## BaPbHgO2Cl2 (#8)
DD-RSH-CAM results
theoretical smallest direct gap: 5.350 eV